Y6CoBiSb (space group P-6)
functional: SOGGA11
volume: 28.6 Å³/atom

ZrIrGe (space group Pnma)
functional: rev-vdW-DF2
volume: 16.9 Å³/atom